First-principles data

Within r2SCAN, Pt3Cu12Au [P4/mmm, #123] is found to have a mean Bader basin volume (Pt) of 17.7 Å³, a mean Bader basin volume (Cu) of 10.9 Å³ and a mean Bader basin volume (Au) of 17.9 Å³. Within r2SCAN, SrPt3O4 [Pm-3n, #223] is found to have a mean Bader basin volume (Sr) of 13.8 Å³, a mean Bader basin volume (Pt) of 16.3 Å³ and a mean Bader basin volume (O) of 9.6 Å³.